Within DFT-r2SCAN, KSm(SO4)2·H2O in P2_1/c is found to have a mean Bader charge (K) of 0.91 e, a mean Bader charge (Sm) of 2.37 e, a mean Bader charge (H) of 0.63 e, a mean Bader charge (S) of 4.09 e and a mean Bader charge (O) of -1.41 e.